When the Ru(0001) surface step CH3OH(a) → CH2OH(a) + H(a) (1.9 MeCp/nm² preadsorbed) (periodic surface cell of 1.59 square nanometres) is calculated with r2SCAN+rVV10//rev-vdW-DF2 (remark: the same calculation in rev-vdW-DF2 missed its lab check on clean surfaces' barriers; any barrier to entering the layer is left out), the saddle-point energy with respect to the gaseous reactant is -0.09 eV.